Simulation summary

At the MS-B86bl level, Mg3Y3PtCu2 [P-62m] shows a formation energy per atom of -0.45 eV per atom.
According to DFT-HSE06, an aluminum substitutional on zinc (site 1 of 7) in MgZn7O8 [R3m] (substitution level 1/21) (remark: doubtful) has a calculated largest eigenvalue gap in the neighborhood of the Fermi level of 1.435 eV.
At the SCAN+rVV10 level, BaCuPS4 [I-4] (remark: doubtful) shows a hole effective mass mh* harmonically averaged over directions of 3.241 m_0.
According to PET-OMAD-S (machine-learned potential), a silver substitutional on gold (12-fold site) in Sr2Pd5Au5 [Pmmm] (substitution level 1/10) has an energy of substitution of 0.34 eV.
According to BLYP, a neutral vacancy on the antimony sublattice in Ga3AlP3Sb [R3m] (32-atom supercell) (remark: doubtful: the moment doesn't fit the electron count, so bands are partly filled on this k-mesh) has a total magnetization of the cell of 0.779 μ_B and a largest local magnetic moment (spin contribution) of 0.089 μ_B.
At the DFT-r2SCAN level, a KBr3(010) slab [P-1] (thickness t = 12.3 Å) shows a calculated minimum direct energy gap of 1.838 eV.
At the DFT-r2SCAN level, Na substituting for Zn in Cu2ZnSnS4 [I-4] (1 in 4) (remark: doubtful) shows an energy of substitution of 0.19 eV.
At the PET-OMat-S (machine-learned potential) level, Zr4Co [Ibam] shows a lowest Γ-point phonon frequency excluding acoustic modes (imaginary reported as negative) of 34.93 cm-1.
At the r2SCAN+rVV10 level, ScCu4Ga3O8 [P2/m] shows a calculated largest eigenvalue gap in the neighborhood of the Fermi level of 1.402 eV and a calculated gap between the highest occupied and lowest unoccupied levels of 1.402 eV.
According to r2SCANh, NaTlO [Pmmn] has a calculated largest eigenvalue gap in the neighborhood of the Fermi level of 1.410 eV and a calculated gap between the highest occupied and lowest unoccupied levels of 1.410 eV.
According to PET-MAD-S 1.6 (machine-learned potential), a TaIrSi(001) slab [Pnma] (thickness t = 10.9 Å) has a surface formation energy of 2.91 J m-2.
At the DFT-r2SCAN level, a neutral vacancy on the copper sublattice (next to 4 Co and 8 Cu) in RuCo6Cu5 [Pm] (48-atom supercell) shows an electronic density of states near the Fermi level (within about 0.4 eV) of 0.738 states/eV per atom, a spin polarisation near the Fermi level of -52.06 %, a total magnetization of the cell of 45.8 μ_B and a largest local magnetic moment (spin contribution) of 1.981 μ_B.
At the DFT-r2SCAN level, a Ta5Mo4Ni(110) slab [P4/mmm] (thickness t = 9.0 Å) shows a surface formation energy of 2.74 J m-2.
According to DFT-PBEsol, a neutral niobium-on-cobalt antisite defect in NbRhCo4 [F-43m] (24-atom supercell) has an electronic density of states near the Fermi level (within about 0.4 eV) of 1.288 states/eV per atom, a spin polarisation near the Fermi level of -43.73 %, a total magnetization of the cell of 16.69 μ_B and a largest local magnetic moment (spin contribution) of 1.356 μ_B.
At the DFT-r2SCAN level, Ti5Zn2Al [I4/mmm] shows an electronic density of states near the Fermi level (within about 0.2 eV) of 0.983 states/eV per atom.
At the DFT (LDA) level, a neutral titanium-on-gallium antisite defect in Ti2Ni2Ga [P4/mbm] (vs. pure elements, 30 atoms/cell) (remark: doubtful: it includes the strain energy of another functional's geometry) shows a ΔEf of 1.16 eV.
At the PET-OMat-S (machine-learned potential) level, Cu2C2N2SeS [Pm] shows an E_mix (ref. CuCNS and CuCNSe, both R3m) of 2.141 meV per atom.
At the DFT-HSE06 level, Zr6Sc2Si [Immm] shows a calculated bandgap energy of 0.00 eV.
At the DFT-r2SCAN level, Mg4Cd4S2AsTe5 [P1] (two dopants in close proximity) shows a shortest As···As pair distance d_min of 2.625 Å.
At the DFT-r2SCAN level, a neutral vacancy on the oxygen sublattice in CaCu7O12 [Im-3] (40-atom supercell) shows a mean outward displacement of first-shell atoms from the defect site of 0.043 Å and a largest displacement of a host atom of 0.190 Å.
At the DFT-PBEsol level, Al9Ni4Pt2 [R3] shows an electronic density of states near the Fermi level (within about 0.4 eV) of 0.255 states/eV per atom, a GH of 86.75 GPa, a Hill-averaged Young's modulus of 217.9 GPa, a frequency of the highest optical mode at Γ in the computed cell of 426.2 cm-1, an E_mix (ref. Al3Ni2 and Al3Pt2, both P-3m1) of 13.29 meV per atom and a ν (Hill average) of 0.256.
At the DFT-HSE06 level, a FeRhCo2(100) slab [I-4m2] (thickness t = 5.4 Å) (remark: doubtful: it includes the strain energy of another functional's geometry) shows a surface formation energy of 1.94 J m-2.
At the rVV10 level, the (001) surface of Ta2Pd [P4/nmm] (9.3 Å film) shows an electronic density of states near the Fermi level (within about 0.2 eV) of 1.222 states/eV per atom.
At the DFT-PBEsol level, a (010) slab of Ca2MnO4 (around 14 Å in thickness, indices relative to the ordered structure's axes) shows an electron affinity χ of 2.92 eV.